Computed values

compound; case; theory; remark; result
methylated amorphous SiO2 (a model of SiOCH), with 2.8 Si-CH3 and 1.4 OH per nm²; "reaction O-H* + Ni(dmap)2 → O-Ni(dmap)* + Hdmap (Ni(dmap)2 = bis(1-dimethylamino-2-propoxo)nickel) at a full inhibitor layer of (dimethylamino)trimethylsilane (bound by SiMe3(NMe2) + H* → SiC3H9* + C2H7N; 0.7 per nm²), 1.45 nm² cell, gas at 10 Pa"; transition-state theory on r2SCAN+rVV10; "not checked against measurements; an unconfirmed saddle; one patch of a glass that a learned potential made; the slab may have a lower form; with estimated vibrations"; "Arrhenius activation energy of the surface reaction starting from the adsorbed state at 250 °C 0.66 eV; log10 of the pre-exponential factor for the reaction from the adsorbed state in s⁻¹ at 250 °C 14.2; log10 of the first-order rate constant for reaction of the adsorbed species, in s⁻¹, at 250 °C 7.9; log10 of the reactive uptake coefficient at 250 °C -6.6"
amorphous HfO2 with 6.7 OH per nm²; "reaction O-[C3H9Si]* + Hf(NO3)4 → O-Hf(NO3)3* + [C3H9Si]NO3 at a full inhibitor layer of (dimethylamino)trimethylsilane (bound by SiMe3(NMe2) + H* → SiC3H9* + C2H7N; 2.5 per nm²), 1.19 nm² cell"; r2SCAN+rVV10; one patch of a glass that a learned potential made; "atoms-in-molecules (AIM) charge of the reacting Si atom at the transition state 2.89 e; atoms-in-molecules (AIM) charge of the reacting Hf atom at the transition state 2.68 e"
bare Ru(0001) surface; "reaction Ru(tmm)(CO)3 → Ru(tmm)(CO)2* + CO* (Ru(tmm)(CO)3 = tricarbonyl(trimethylenemethane)ruthenium) at a full inhibitor layer of 1,3-diisopropylimidazol-2-ylidene (bound by IiPr → C9H15N2* + ½ H2; 1.9 per nm²), 1.57 nm² of surface per supercell"; rev-vdW-DF2//r2SCAN+rVV10; "not checked against measurements; a higher saddle may lie on the way; a spectator ligand has slipped on or left its metal; from a constrained structure, not a true saddle; the inhibitors move aside, over an unknown barrier"; "transition-state energy relative to the separated reactants 1.48 eV; activation barrier from the adsorbed state 1.86 eV; ΔE‡ shift of the TS level by the inhibitor (inhibited − uninhibited, best site on each) 4.82 eV"
TiN(111), with a full layer of O in the places of the next N, and H on one O in three, carrying the product of O-H* + MoOF4 → O-MoOF3* + HF; reaction MoOF3* + H2 → MoHF3(OH)*, 0.93 nm² cell, gas at 10 Pa; transition-state theory on optB88-vdW//r2SCAN+rVV10; "not checked against measurements; with estimated vibrations"; log10 of the first-order rate constant for reaction of the adsorbed species, in s⁻¹, at 250 °C -7.0
bare W(110); "reaction [C6H6N]* + ZrCl4 → Cl* + [C6H6N]ZrCl3* at a full inhibitor layer of aniline (bound by aniline → C6H6N* + ½ H2; 2.7 per nm²), 1.48 nm² cell, gas at 10 Pa"; transition-state theory on rev-vdW-DF2//r2SCAN+rVV10; "not checked against measurements; from a constrained structure, not a true saddle; the product can fall back, so it assumes a further step that takes 1 s; with estimated vibrations"; "base-10 logarithm of the per-site net rate in s⁻¹ at 150 °C, assuming no competing reactions -2.2; base-10 logarithm of the per-site net rate in s⁻¹ at 250 °C, assuming no competing reactions -4.4; base-10 logarithm of the per-site net rate in s⁻¹ at 350 °C, assuming no competing reactions -5.9"